Computed values

At the rev-vdW-DF2//r²SCAN+rVV10 level, the reaction O-H* + Hf(NMe2)4 → O-Hf(NMe2)3* + HNMe2 (Hf(NMe2)4 = tetrakis(dimethylamido)hafnium) at a full inhibitor layer of butylphosphonic acid (bound by BuPO3H2 + OH* → PC4H10O3* + H2O; 3.4 per nm²), less one molecule per cell, on amorphous MoO3 with 4.1 × 10¹⁴ OH/cm² (model of Mo native oxide) (1.46 nm² cell) (remark: not checked against measurements; a structure isn't fully relaxed; one patch of a glass that a learned potential made; the reference layer relaxed to a lower form) shows a reaction energy (from the separated reactants to the separated products) of -1.56 eV.
According to rev-vdW-DF2//r²SCAN+rVV10, the reaction C8H11O3Si* + H2 → C8H12O3Si + H* at a full inhibitor layer of trimethoxy(phenyl)silane (bound by SiPh(OMe)3 + H* → SiC8H11O2* + CH4O; 1.8 per nm²) on amorphous Al2O3 surface bearing 7.2 OH groups per nm² (1.11 nm² cell) (remark: r2SCAN+rVV10 missed its lab check on layers' densities and losses; one patch of a glass that a learned potential made; other bonds change too; the slab has a lower form) has a reaction energy (from the separated reactants to the adsorbed products) of 1.28 eV, a reaction energy (from the separated reactants to the separated products) of 2.89 eV and a desorption energy of the gaseous product of 1.61 eV.
At the r²SCAN+rVV10 level, the reaction Ru(tmm)(CO)3 → C7H5O3Ru* + H* (by C-H scission; Ru(tmm)(CO)3 = tricarbonyl(trimethylenemethane)ruthenium) at a full inhibitor layer of CF3C2H4SH (bound by CF3C2H4SH → C3H4SF3* + ½ H2; 5.7 per nm²), less one molecule per cell, on clean Ru(0001) (1.57 nm² cell) (remark: not checked against measurements; the inhibitors move aside, over an unknown barrier; the reference layer relaxed to a lower form) shows a reaction energy (from the separated reactants to the adsorbed products) of 0.81 eV.
At the optB88-vdW//r²SCAN+rVV10 level, the reaction Ge-H* + MoOCl4 → Ge-(MoOCl4·H)* on Si0.5Ge0.5(100), with OH on each dimer's Si and H on its Ge, on alternate sides of the row (1.22 nm² cell) (remark: not checked against measurements; one random arrangement of the alloy) shows a reaction energy (from the separated reactants to the adsorbed products) of -0.76 eV.
At the rev-vdW-DF2//r²SCAN+rVV10 level, the reaction RuO4 → RuO3* + O* at a full inhibitor layer of 1-octanethiol (bound by OctSH → C8H17S* + ½ H2; 5.6 per nm²), less one molecule per cell, on bare TiN(100) slab (1.78 nm² cell) (remark: not checked against measurements; the reference layer relaxed to a lower form) shows a reaction energy (from the separated reactants to the adsorbed products) of -4.05 eV.
At the ωB97M-V//r²SCAN+rVV10 level, the reaction [C4H9S]* + ZnEt2 → Et* + [C4H9S]ZnEt (ZnEt2 = diethylzinc) at a full inhibitor layer of butanethiol (bound by BuSH + OH* → C4H9S* + H2O; 3.3 per nm²) on amorphous HfO2 with 6.7 OH per nm² (1.19 nm² cell) (remark: not checked against measurements; in the adsorbed product the ligand only bridges to the surface; one patch of a glass that a learned potential made) shows a reaction energy (from the separated reactants to the adsorbed products) of -0.32 eV.
According to r²SCAN+rVV10, the reaction N-H* + Ni(dmap)2 → N-Ni(dmap)* + Hdmap (Ni(dmap)2 = bis(1-dimethylamino-2-propoxo)nickel) on a-Si3N4 with 4.3 NH2/nm² and 4.3 NH/nm² (2.33 nm² cell) (remark: not checked against measurements; a structure isn't fully relaxed; its edge-sharing tetrahedra may be unusually reactive; one patch of a glass that a learned potential made; the slab has a lower form) has a reaction energy (from the separated reactants to the adsorbed products) of -0.08 eV and a desorption energy of the gaseous product of 0.99 eV.
According to ωB97M-V//r²SCAN+rVV10, the reaction [C4H12NSi]* + Mo(MeCp)(CO)2(NO) → [C4H12NSi]Mo(MeCp)(CO)(NO)* + CO (Mo(MeCp)(CO)2(NO) = dicarbonyl(methylcyclopentadienyl)(nitrosyl)molybdenum) at a full inhibitor layer of bis(dimethylamino)dimethylsilane (bound by SiMe2(NMe2)2 + H* → SiC4H12N* + C2H7N; 2.1 per nm²) on amorphous SiO2 surface bearing 4.1 OH groups per nm² (1.45 nm² cell) (remark: not checked against measurements; one patch of a glass that a learned potential made; the slab has a lower form) has a reaction energy (from the separated reactants to the adsorbed products) of 0.14 eV and a reaction energy (from the separated reactants to the separated products) of 0.32 eV.
At the rev-vdW-DF2//r²SCAN+rVV10 level, the reaction Ru(tmm)(CO)3 → Ru(tmm)(CO)2* + CO* (Ru(tmm)(CO)3 = tricarbonyl(trimethylenemethane)ruthenium) at a full inhibitor layer of imidazole (bound by imidazole → C3H3N2* + ½ H2; 6.1 per nm²) on clean Cu(111) (1.48 nm² cell) (remark: not checked against measurements; a product has no bond to the surface, and might desorb; a surface atom is drawn up, over an unknown barrier) shows a reaction energy (from the separated reactants to the adsorbed products) of 1.34 eV.
At the r²SCAN+rVV10 level, the reaction [C4H9S]* + Hf(NMe2)4 → NMe2* + [C4H9S]Hf(NMe2)3 (Hf(NMe2)4 = tetrakis(dimethylamido)hafnium) at a full inhibitor layer of butanethiol (bound by BuSH → C4H9S* + ½ H2; 6.5 per nm²) on bare NiAl(110) slab (0.92 nm² cell) (remark: not checked against measurements; a surface atom is drawn up, over an unknown barrier) shows a reaction energy (from the separated reactants to the adsorbed products) of 1.98 eV.
At the optB88-vdW//r²SCAN+rVV10 level, the reaction Hf(NMe2)4 → C8H23HfN4* + H* (by C-H scission; Hf(NMe2)4 = tetrakis(dimethylamido)hafnium) at a full inhibitor layer of butanethiol (bound by BuSH + OH* → C4H9S* + H2O; 3.8 per nm²), less one molecule per cell, on disordered RuO2/Ru(0001) with 3.8 OH nm⁻², a stand-in for ruthenium's native oxide (1.57 nm² cell) (remark: not checked against measurements; its electronic state is in doubt; one patch of a glass that a learned potential made; the reference layer relaxed to a lower form) shows a reaction energy (from the separated reactants to the adsorbed products) of -0.55 eV.
At the r²SCAN+rVV10 level, the reaction O-H* + Ru(PhEt)(Et-chd) → O-Ru(PhEt)(Et-chd·H)* (Ru(PhEt)(Et-chd) = (1-ethyl-1,4-cyclohexadiene)(ethylbenzene)ruthenium) on amorphous InGaZnO4 surface bearing 6.9 OH groups per nm² (1.16 nm² cell) (remark: not checked against measurements; one patch of a glass that a learned potential made; the slab has a lower form) shows a reaction energy (from the separated reactants to the adsorbed products) of -1.10 eV.